## a shorted capacitor of polar (Pca21) Hf0.5Zr0.5O2 (001) between Zr(0001) electrodes, 8 cation planes thick, ordered alloy, hcp Zr strained to fit the film, abrupt single-domain model, polarization counted from cubic fluorite, polarized from bottom to top, with one O moved from the film's outermost layer into the electrode at the top interface, one per 79 Å², neutral cell, planes counted from the interface that the polarization points away from
r2SCAN+rVV10 results
remark: not checked against measurements; the electrode is strained by up to 6.6%; an electrode reconstructed
defect-induced band shift relative to the Fermi level in cation plane 1: -0.02 eV
defect-induced band shift relative to the Fermi level in cation plane 2: -0.06 eV
defect-induced band shift relative to the Fermi level in cation plane 3: -0.09 eV
defect-induced band shift relative to the Fermi level in cation plane 4: -0.12 eV
defect-induced band shift relative to the Fermi level in cation plane 5: -0.14 eV
defect-induced band shift relative to the Fermi level in cation plane 6: -0.18 eV

## polar Pca2_1 Hf0.5Zr0.5O2(001) slab between the (110) faces of two niobium electrodes shorted together, 8 cation planes thick, ordered alloy, bcc Nb strained to fit the film, abrupt single-domain model, polarization counted from cubic fluorite, polarized from bottom to top, with one O moved from the film's outermost layer into the electrode at the bottom interface, one per 79 Å², neutral cell, planes counted from the interface that the polarization points away from
r2SCAN+rVV10 results
remark: not checked against measurements
defect-induced band shift relative to the Fermi level in cation plane 1: 0.12 eV
defect-induced band shift relative to the Fermi level in cation plane 2: -0.02 eV
defect-induced band shift relative to the Fermi level in cation plane 3: -0.05 eV
defect-induced band shift relative to the Fermi level in cation plane 4: -0.04 eV
defect-induced band shift relative to the Fermi level in cation plane 5: -0.03 eV
defect-induced band shift relative to the Fermi level in cation plane 6: -0.02 eV